Calculated properties

crystal & space group & system & theory & remark & hole eff. mass (directional harmonic avg.) [m0] \\
\hline
monoclinic C10H6Ga2F4N4 & C2/m, no. 12 & -1.5% uniaxial strain parallel to [001] & r2SCAN+rVV10 & doubtful & 2.138 \\